HSE06 hybrid DFT run on Ba1 La1 Mn2 S5 [P4/mmm], neutral missing lanthanum atom (V_La), 36-atom cell (remark: not the ground state) finished: mean density of states in a window of roughly ±0.4 eV centred on EF = 0.211 states/eV per atom, spin polarisation of the electronic states near the Fermi level = 79.70 %, net spin magnetization integrated over the cell = 33.06 μ_B, largest atomic spin magnetic moment = 4.102 μ_B
PET-OMAD-S (machine-learned potential) run on Ba1 Ge2 Rh2(1 0 1) surface [I4/mmm], 7.9 Å film finished: surface energy per unit area = 1.15 J m⁻²
r²SCAN+D3(BJ) run on Bi1 Sb1 Se3, ultrathin sheet (remark: doubtful) finished: IP = 5.84 eV
HISS run on S1 Sc2 [P63mc] finished: mean density of states in a window of roughly ±0.4 eV centred on EF = 0.720 states/eV per atom
DFT (PBEsol) run on La2 O6 Sn1 Sr1 [P21/c] finished: Debye characteristic temperature from elastic data = 361.8 K
r2SCAN meta-GGA run on In12 Sc1 Sr3 [P4/mmm], neutral strontium self-interstitial (Sr_i), 32-atom cell finished: mean density of states in a window of roughly ±0.4 eV centred on EF = 0.480 states/eV per atom
r²SCAN+D3(BJ) run on Ga3PAsSb [Pmn21], Sn substituting for Ga (next to 1 As, 2 P and 1 Sb), 1 in 12 (remark: doubtful: it includes the strain energy of another functional's geometry) finished: substitution energy E_sub = 1.47 eV
r2SCAN meta-GGA run on Al1 Cu2 Hf1(10-10) surface [P63/mmc], 7.2 Å film finished: E_vac − EF = 4.01 eV
DFT (PBEsol) run on Pt1 V7 [Im-3m], palladium at the platinum position (Pd_Pt), 1 in 4 finished: substitution energy E_sub = 1.26 eV
WC run on CoNiPtSi3 [Pm] (remark: doubtful: it includes the strain energy of another functional's geometry) finished: ΔE_mix vs. P21/m CoNi2Si3 and P21/m CoPt2Si3 = 9.909 meV/atom
HSE06+D3 run on At1 Hf1 N1 [Pmmn], ultrathin sheet, 1 layer finished: theoretical Eg (direct) = 2.019 eV
HISS run on Ga2 N1 P1 [Pmc21] finished: theoretical VBM–CBM gap = 1.48 eV
r2SCAN meta-GGA run on Fe1 Nb2 Pt1 Sn2 [I-42d], neutral missing niobium atom (V_Nb), 24-atom cell finished: net spin magnetization integrated over the cell = 5 μ_B, largest atomic spin magnetic moment = 2.160 μ_B
PET-OMat-S (machine-learned potential) run on La1 Ni1 Pt1 Sc1 Zn4 [Amm2] finished: GH = 25.64 GPa, Hill-averaged Young's modulus = 69.77 GPa, highest Gamma-point phonon wavenumber of the calculated cell = 212.6 1/cm, ΔE_mix vs. Amm2 La2PtNiZn4 and Amm2 Sc2PtNiZn4 = 32.59 meV/atom, νH = 0.360, longitudinal wave speed cL in a polycrystal = 3.841 km/s
HSE06 hybrid DFT run on Ba1 Pt3(10-10) surface [R-3m], 5.2 Å film finished: E_vac − EF = 3.39 eV
MS-PBEl run on TiOs2Si [Fm-3m] finished: mean atomic volume = 13.5 A^3/atom
r2SCAN meta-GGA run on Mg5Zn [R32], (10-10) surface, 6.2 Å film finished: mean NN distance = 2.759 Å, separation of the film's two opposite outermost atomic planes = 5.094 Å, closest atom–atom distance = 2.651 Å
HSE06 hybrid DFT run on Co1 Ga4 Ir2 [R-3m], ruthenium at the iridium position (Ru_Ir), 1 in 8 (remark: doubtful: it includes the strain energy of another functional's geometry) finished: substitution energy E_sub = 0.78 eV
HSE12+SOC run on NbRh3 [Pm-3m], (111) surface, 8.9 Å film finished: mean density of states in a window of roughly ±0.2 eV centred on EF = 0.596 states/eV per atom
MS-B86bl run on O4 Pt1 Sn1 [I41md], iron at the platinum position (Fe_Pt), 12.5% Fe finished: net spin magnetization integrated over the cell = 1.938 μ_B, largest atomic spin magnetic moment = 1.338 μ_B
HISS run on RbSnInCl6 [P312], (11-20) surface, 10.6 Å film finished: theoretical Eg (direct) = 4.635 eV
MEAM (force field) run on Co4 Cr3 Fe1 [Fmm2] finished: bulk modulus B0 = 194 GPa
r2SCAN meta-GGA run on Ca1 Ga1 Rh2 Si1(1 0 0) surface [P4/nmm], 8.2 Å film finished: mean density of states in a window of roughly ±0.2 eV centred on EF = 0.384 states/eV per atom
r²SCAN+D3(BJ) run on chalcopyrite ZnSiP2 [I-42d], Na substituting for Zn, 1 in 8 finished: net spin magnetization integrated over the cell = 1 μ_B, largest atomic spin magnetic moment = 0.118 μ_B